PBE force theorem, mean field gives FeV(BO3)2 (R-3) (transition: Curie) a Curie temperature TC in the mean-field approximation (force theorem) of 417 K.
r2SCAN+rVV10 gives NaH2P3O6F6 (P1, triclinic) an average volume per atom of 13.1 Å^3/atom.
r2SCAN+U+rVV10 gives V3Cl5F (P-1, triclinic) an average volume per atom of 20.1 Å^3/atom.
r2SCAN meta-GGA gives Ge2SiO6 (C2, monoclinic) an average volume per atom of 13.2 Å^3/atom.
r2SCAN+U gives Co2(PO4)F (C2/m) an average volume per atom of 12.7 Å^3/atom.
r2SCAN meta-GGA gives sodium hydride (P63/mmc, hexagonal) a heat of formation of -0.25 eV/atom. Experiment gives NaH (rock-salt, Fm-3m) a formation enthalpy of -13.7 kcal/mol (298 K).
r2SCAN meta-GGA predicts that Li4NiFe3O8 (C2, monoclinic) has a density of 4.55 g/cm3.
HSE06 hybrid DFT predicts that AgInS2 (R-3m) has a heat of formation of -0.47 eV/atom.
AFQMC on cohesion (with the RPA's size correction) predicts that ZnAl2C2 (R-3m, rhombohedral) has an AFQMC cohesive energy of 4.72 eV/atom and a correlation share of E_coh of 36 %.
HSE06 hybrid DFT predicts that Mn2TlSbTe (I4mm, tetragonal) has a site magnetic moment (max.) of 4.42 μ_B, a net magnetization of 0.00 T and an energy of the lowest non-ferromagnetic order relative to the ferromagnetic state of -235 meV per magnetic atom.
PBE0 gives CsSbF6 (P3m1) a heat of formation of -2.68 eV/atom.
r2SCAN meta-GGA predicts that BaIn2Bi2 (P63/mmc, hexagonal) has an average volume per atom of 38.2 Å^3/atom.